Molybdenum divacancy in molybdenum (Mo) (Im-3m, no. 229) was studied in PBEsol (remark: not checked against measurements), where its binding energy for 2 × Mo vacancy (> 0 is attractive) equals 0.06 eV.
A Hf atom (bonded to 6 O at 2.03 to 2.15 Å; 6.0 Å into the amorphous HfO2 from the interface) in a stack of amorphous HfO2 on monolayer WSe2 was studied in HSE06 on HSE06+D3(BJ) geometries (remark: one small model of the interface), where its ground-state IAO charge of Hf equals 1.60 e.
Within HSE06 on r2SCAN geometries, InGaZnO4 in the R3m structure with 25% Nb occupancy of the Zn positions (dopant density 3.1×10²¹ cm⁻³) (crystal with separate Ga and Zn layers, neutral dopants in a periodic supercell, undoped r2SCAN lattice parameters, without SOC) (remark: this method missed its lab check) is found to have a BM shift (undoped host, RBA, same electron density n) of 2.012 eV, a m*e,opt of the undoped host in the RBA at matched carrier density of 0.637 m₀ and a ħω_p (unscreened, undoped host in the RBA, equal electron density) of 2.58 eV.
the gas-phase reaction Se(OH)2 → Se(OH) + OH was studied in a collision-limit estimate on ωB97M(2)//PBE0-D3(BJ) (remark: not checked against measurements), where its upper bound on log10(k∞/s⁻¹) at 200 °C equals -14.3, its upper bound on log10(k∞/s⁻¹) at 300 °C equals -8.7 and its upper bound on log10(k∞/s⁻¹) at 400 °C equals -4.8.
Within ωB97M-V/SMD//B3LYP-D4 with no outer waters, [NiBr(H2O)5]⁺(aq) (octahedral structure, 2S + 1 = 3) is found to have a Wiberg bond index (WBI) between Ni and Br of 0.29, a smallest Ni–O(water) Wiberg bond index (WBI) of 0.14 and a maximum Ni–OH₂ Wiberg bond index of 0.16.
the gas-phase dissociation CuCl(CNMe) → Cu(CNMe) + Cl (CNMe: methyl isocyanide) was studied in B2GP-PLYP-D3(BJ)//ωB97X-D3(BJ) (remark: not checked against measurements), where its bond strength (BDE, 0 K) equals 5.29 eV.
Within RPBE//rev-vdW-DF2, MoN adsorbed on Mo/N-terminated β-Mo2N(001) (remark: the same calculation in rev-vdW-DF2 missed its lab check) is found to have a ΔEf (vs. Mo(s), NH3(g), H2(g)) of 1.80 eV.
NH2/t-MoSi2(112), Si-terminated surface (slab cell with a surface area of 1.24 nm²) was studied in r2SCAN+rVV10//rev-vdW-DF2 (remark: not checked against measurements; the surface itself rearranges), where its adlayer formation energy per adsorbate at 4.8/nm², with gaseous NH3 and H2 as reference states equals -0.93 eV, its adlayer formation energy per adsorbate at 6.5/nm², with gaseous NH3 and H2 as reference states equals -0.89 eV, its adlayer formation energy per adsorbate at 8.1/nm², with gaseous NH3 and H2 as reference states equals -0.82 eV, its adlayer formation energy per adsorbate at 9.7/nm², with gaseous NH3 and H2 as reference states equals -0.72 eV, its adlayer formation energy per adsorbate at 12.9/nm², with gaseous NH3 and H2 as reference states equals -0.54 eV and its adlayer formation energy per adsorbate at 13.7/nm², with gaseous NH3 and H2 as reference states equals -0.48 eV.
Within r2SCAN+rVV10//rev-vdW-DF2, the loss of one O atom from adsorbed O3 to the Ir(211) surface, leaving O2* and O* (remark: the same calculation in rev-vdW-DF2 missed its lab check; a stray imaginary mode, so a lower structure may lie near; it probably has a faster way to split; no saddle, as the path falls straight to the products) is found to have an energy barrier of the proposed pathway from the adsorbed reactant of 0.00 eV.
Within rev-vdW-DF2, adsorbed CHCHCHCC on Al-terminated θ-CuAl2(001) (remark: this method missed its lab check) is found to have a ΔE_form (ref. CH4(g) and H2(g)) of 6.25 eV.
Within HSE06 on r2SCAN geometries, an O atom (bonded to 3 In; 3.11 Å from the defect) at an O vacancy holding one H (charge -1; as H on metal; the missing O was bonded to 2 In and 1 Ga; nearest metals Ga at 2.1 Å, Ga at 2.3 Å, In at 2.6 Å, In at 2.8 Å and In at 3.5 Å) in amorphous InGaZnO4 (remark: such values missed their lab check; a learned potential made the glass; it may ionize in a larger cell; metals trap two of the electrons, and in HSE06 such forms are almost never as stable as charge +1) is found to have a NQCC C_Q for ¹⁷O of 4.17 MHz.
Within scalar-relativistic r2SCAN, an isolated neutral Hg–Hg atom pair (lowest electronic state found, head-on collision, vs. center-of-mass energy) (remark: not checked against measurements) is found to have a minimum internuclear distance at a collision energy of 1000 eV of 0.804 angstrom and a minimum internuclear distance at a collision energy of 3000 eV of 0.603 angstrom.
splitting of Al(CH3)3F* into Al(CH3)2F* + CH3* on the mixed aluminum/iridium-terminated IrAl(110) surface was studied in r2SCAN+rVV10//rev-vdW-DF2 (remark: the same calculation in rev-vdW-DF2 missed its lab check; no saddle was found on the path), where its energy barrier of the proposed pathway from the adsorbed reactant equals 0.00 eV.
Within HSE06 on r2SCAN+rVV10 geometries, cubic rocksalt (B1) Al0.75Sc0.25N with 16.7% gadolinium substitution on the cation sublattice (fully relaxed, single Al28Sc12Gd8N48 SQS) (remark: not checked against measurements; 4f levels left out) is found to have a valence-band-edge shift from the wurtzite phase, referenced to the anions of 0.92 eV and a CBM offset from the wurtzite phase with alignment at the anions of -1.19 eV.
the reaction Ru(tmm)(CO)3* + O* → Ru(CO)3* + CH2C(CH2)CH2O* on Ru(10-15) (tmm: trimethylenemethane) was studied in harmonic transition-state theory on optB88-vdW//rev-vdW-DF2 (remark: the same calculation in rev-vdW-DF2 missed its lab check on barriers; the saddle is only one stage's, and another may be higher; a much lower path may exist; DFT didn't follow the whole path), where its log10 of the forward rate constant in s⁻¹ at 200 °C, per site at unit coverages equals -17.9, its log10 of the forward rate constant in s⁻¹ at 300 °C, per site at unit coverages equals -12.5, its log10 of the forward rate constant in s⁻¹ at 400 °C, per site at unit coverages equals -8.8 and its base-10 logarithm of the per-site reverse rate constant in s⁻¹ at 300 °C and unit coverages equals -10.0.
an isolated system of one neutral cobalt atom and one neutral silver atom (lowest state found, positive when the dipole vector (− to +) points toward Ag) was studied in scalar-relativistic r2SCAN, where its dipole moment at R = 2.2 Å equals -0.45 D.